First-principles data

## CF₂ on 1 ML H-capped Ge(110) (one H atop each top Ge), coverage 0.74 per nm², reacted: CHF2 (with H from the surface, on Ge)
r2SCAN+rVV10 results
remark: not checked against measurements; other products may be lower
reactive adsorption energy relative to the gas-phase molecule (negative = exothermic): -2.66 eV

## atomic N adsorbed on α-quartz SiO2(10-10) with 7.6 vicinal silanols per nm², coverage 0.76 per nm², reacted: NH (with H from the surface, on O)
rev-vdW-DF2//r2SCAN+rVV10 results
remark: the same calculation in r2SCAN+rVV10 missed its lab check; other products may be lower
reactive adsorption energy relative to the gas-phase molecule (negative = exothermic): -1.85 eV

## ClF₃ adsorbed on the clean Ti(0001) surface, coverage 0.84 per nm², reacted: split into Cl (on Ti) and 3 × F (on Ti), 3 Cl-F bonds opened
r2SCAN+rVV10 results
remark: this method missed its lab check; the slab's magnetism is unchecked; the slab's magnetism is probably much exaggerated
reactive adsorption energy relative to the gas-phase molecule (negative = exothermic): -18.81 eV

## CF₂ adsorbed on a bare TaC(100) slab, coverage 0.78 per nm², reacted: split into CF (on C and Ta) and F (on Ta), 1 C-F bond opened
r2SCAN+rVV10 results
remark: this method missed its lab check; other products may be lower
reactive adsorption energy relative to the gas-phase molecule (negative = exothermic): -4.05 eV

## monatomic N adsorbate on a slab of Co(0001) with H filling every fcc hollow, coverage 1.19 per nm², reacted: NH (with H from the surface, on Co)
rev-vdW-DF2 results
remark: not checked against measurements; other products may be lower
reactive adsorption energy relative to the gas-phase molecule (negative = exothermic): -5.33 eV

## CF₂ on hydroxylated m-ZrO₂(1̄11) (2.3 terminal OH, 2.3 bridging OH, 2.3 H₂O per nm²), coverage 0.75 per nm², reacted: CHF2 (with H from the surface, on O and Zr)
RPBE-D3//r2SCAN+rVV10 results
remark: not checked against measurements; other products may be lower
reactive adsorption energy relative to the gas-phase molecule (negative = exothermic): -2.88 eV

## SiH2Cl2 adsorbed on fluorinated anatase TiO2(001), with 4.7 terminal F per nm², coverage 0.78 per nm², reacted: split into SiH2Cl (on O and Ti) and Cl (on Ti), 1 Si-Cl bond opened
r2SCAN+rVV10 results
remark: not checked against measurements; the real surface's reconstruction is left out; other products may be lower
reactive adsorption energy relative to the gas-phase molecule (negative = exothermic): -0.92 eV

## BCl3 adsorbed on AlN(10-10), with one F on each top Al and one H on each top N, coverage 1.08 per nm², reacted: split into BFCl2 (with F from the surface, unbound) and Cl (on Al), 1 B-Cl bond opened
ωB97M-V//r2SCAN+rVV10 results
remark: not checked against measurements; other products may be lower
reactive adsorption energy relative to the gas-phase molecule (negative = exothermic): -0.88 eV